Bi1 Ge1 S4 Sb1 in R3m
functional: rev-vdW-DF2
lattice constant a: 3.912 Å
lattice constant c: 37.72 Å
density: 5.297 g/cm³
mean distance to the nearest neighbour: 2.693 Å
shortest distance from Bi to its first shell of neighbours: 2.752 Å
longest distance from Bi to its first shell of neighbours: 2.926 Å